{"formula": "α-aluminum(III) oxide", "sg": "R-3c, No. 167", "case": "tantalum interstitial, charge -1, spin 1, about C1 symmetry, nucleus: Ta with 5 O at 2.14 to 2.23 Å and 2 Al at 2.34 Å, part of the defect and with the most spin", "xc": "DFT-HSE06", "remark": "transition-metal guests' couplings missed their lab check; this charge is never the stable one; the ground state is unsure; much of the isotropic part may be the PAW potential's error; the PAW potential made test molecules' isotropic parts too large; the orbital term is left out, and may be large; the isotropic part lacks core polarization; in a test radical the isotropic part was over 25% off the all-electron value", "tantalum-181 hyperfine A-tensor principal value closest to zero [MHz]": -180, "intermediate-magnitude principal value of the ¹⁸¹Ta hyperfine coupling tensor [MHz]": -185, "¹⁸¹Ta hyperfine tensor principal value of largest magnitude [MHz]": -207}
{"formula": "ordered Hf₀.₅Zr₀.₅O₂", "sg": "Pc, No. 7", "case": "lanthanum on the hafnium site complexed with tantalum on the hafnium site, polar orthorhombic phase, Hf and Zr in alternate (001) planes, charge -1, spin 1/2, about C1 symmetry, nucleus: Ta with 7 O at 1.97 to 2.32 Å, part of the defect and with the most spin", "xc": "DFT-HSE06", "remark": "transition-metal guests' couplings missed their lab check; much of the isotropic part may be the PAW potential's error; the PAW potential made test molecules' isotropic parts too large; the orbital term is left out, and may be large; the isotropic part lacks core polarization; in a test radical the isotropic part was over 25% off the all-electron value", "tantalum-181 hyperfine A-tensor principal value closest to zero [MHz]": -332, "intermediate-magnitude principal value of the ¹⁸¹Ta hyperfine coupling tensor [MHz]": -393, "¹⁸¹Ta hyperfine tensor principal value of largest magnitude [MHz]": -584}